First-principles data

Task: estimate the LDA result for rutile TiO2 with 1 Y for Ti and 1 P for Ti in 16 formula units (lowest arrangement found, stress-free, space group P1, the ideal rutile cell's axes a ≤ b) (remark: the same calculation in r2SCAN+rVV10 missed its lab check; the rutile cell can't hold a distortion that may lower it; the cell is polar, so this may be a frozen ferroelectric's response; undoped rutile TiO2 comes out much too soft).
Answer: soft-mode frequency ω$_{s}$ in the a direction 62 cm^-1, soft-mode wavenumber along b 62 cm^-1, ω$_{soft}$ (E ∥ c) 77 cm^-1, a-axis soft-mode contribution normalized to the a-axis ionic dielectric constant 0.27, fraction of the b-axis ionic permittivity due to the soft mode 0.20 and relative weight of the soft mode in the phonon part of the permittivity (E ∥ c) 0.29

Q: What does TASK give for Si on Ga's site with added H near the interface of Si3N4 on the polar faces of GaN (0.8 Å into the GaN from interface 1, the Ga face, (0001), of GaN against Si3N4) (remark: one site in one model; shallow levels aren't counted; its depth differs with its charge)?
A: The lowest-energy charge state with the Fermi level at the GaN valence band edge is 2 e and the stable charge state at the CBM of GaN is 0.00 e.

Task: estimate the HSE06 result for Fe on Ga's site next to Li on Ga's site in wurtzite GaN [P63mc] (charge -2, spin 5/2, about Cs symmetry, nucleus: N with 3 Ga at 1.93 to 1.94 Å and 1 Fe at 2.02 Å, 2.02 Å from the atom with the most spin).
Answer: isotropic hyperfine parameter A$_{iso}$ of ¹⁴N 6.07 MHz, ¹⁴N anisotropic hyperfine constant b (A∥ = a + 2b) 1.02 MHz, e²Qq/h (¹⁴N) -0.85 MHz, EFG asymmetry parameter η 0.16, integrated spin magnetization in the atom's Voronoi volume 0.139 electrons and s-orbital spin population in the atom's PAW sphere 0.011 electrons

Task: estimate the HSE06 on r2SCAN geometries result for an O atom (bonded to 1 In and 2 Ga at 1.82 to 2.09 Å) in a-InGaO (In:Ga = 1:1) (defect-free, quenched sample 6) (remark: such values missed their lab check; a learned potential made the glass).
Answer: ¹⁷O NMR quadrupolar coupling parameter C_Q 5.35 MHz